We ran r2SCAN+rVV10 on an O vacancy near the interface of SiO2 on Si0.75Ge0.25(110) at the in-plane lattice constant of Si (0.1 Å into the Si0.75Ge0.25 from interface 1, total charge 0, reaction: Si-Si + H2 → Si-H + H-Si) (remark: one path at one site in one model; not checked against measurements) and found that its energy of the initial state relative to the neutral site alone and H2 in the gas is -0.06 eV, its energy of the transition state relative to the neutral site alone and H2 in the gas is 2.15 eV and its energy of the final state relative to the neutral site alone and H2 in the gas is -0.26 eV.
When a regular Si–O bond near the interface in a HfO2/SiO2/Si(110) stack (1.0 Å into the amorphous SiO2 from interface 1, the upper (110) face of Si against SiO2, total charge 0, reaction: among the atoms of Si-O + H2, a step that breaks H-H and forms O-H and Si-H) is calculated with HSE06 (remark: one path at one site in one model; may include a change elsewhere in the stack; the reactants have a lower arrangement; not checked against measurements), the energy of the initial state relative to the neutral site alone and H2 in the gas is 0.91 eV.
We ran r2SCAN on missing O atom near the interface of amorphous ZrO2 with amorphous Al2O3 (0.6 Å into the amorphous ZrO2 from interface 1, total charge 0, reaction: the O vacancy + H2 → 2 H on its cations) (remark: one path at one site in one model; the H2 is bound to the site; an end point may not be fully relaxed; the start is hardly a minimum; not checked against measurements) and found that its energy of the initial state relative to the neutral site alone and H2 in the gas is 0.48 eV.
When a regular Si-O bond near the interface of orthorhombic Hf0.5Zr0.5O2(100) on amorphous SiO2 (0.1 Å into the amorphous SiO2 from interface 2, total charge 0, reaction: among the atoms of Si-O + H2, a step that breaks Si-O and H-H and forms Zr-O, Si-H and O-H) is calculated with HISS (remark: one path at one site in one model; not checked against measurements), the energy of the initial state relative to the neutral site alone and H2 in the gas is -0.03 eV and the energy of the final state relative to the neutral site alone and H2 in the gas is 1.82 eV.
We ran r2SCAN+rVV10 on an O vacancy near the interface of SiO2 on 4H-SiC(11-20) (1.2 Å into the amorphous SiO2 from interface 1, total charge 0, reaction: Si-Si + H2 → Si-H + H-Si) (remark: one path at one site in one model; not checked against measurements) and found that its energy of the initial state relative to the neutral site alone and H2 in the gas is -0.10 eV, its energy of the transition state relative to the neutral site alone and H2 in the gas is 1.44 eV and its energy of the final state relative to the neutral site alone and H2 in the gas is -0.78 eV.
We ran r2SCAN+rVV10 on near-interface oxygen vacancy in a-HfO2/a-SiO2, structural model 2 (0.3 Å into the amorphous HfO2 from interface 1, total charge 0, reaction: the O vacancy + H2 → 2 H on its cations) (remark: one path at one site in one model; the H2 is bound to the site; may include a change elsewhere in the stack; the start was held apart, and is no minimum; not checked against measurements) and found that its energy of the initial state relative to the neutral site alone and H2 in the gas is 0.76 eV.
When an O vacancy in the interfacial region between Al2O3 and the In-terminated InAs(001) substrate (0.4 Å into the amorphous Al2O3 from interface 1, the upper cation-terminated (001) face of InAs against Al2O3, total charge 0, reaction: the O vacancy + H2 → 2 H on its cations) is calculated with HISS (remark: one path at one site in one model; the H2 is bound to the site; an end point may not be fully relaxed; may include a change elsewhere in the stack; the reactants have a lower arrangement; not checked against measurements), the energy of the initial state relative to the neutral site alone and H2 in the gas is 0.45 eV.